DFT (r2SCAN) gives orthorhombic Ti2Cu3Ag3 (Pmm2, No. 25) (SL with (m, n) = (1, 1)) a mean atomic volume of 15 A^3/atom.
hybrid DFT (HSE06) gives monoclinic AgAl2S3Br (Cm, No. 8) a mean atomic volume of 24 A^3/atom.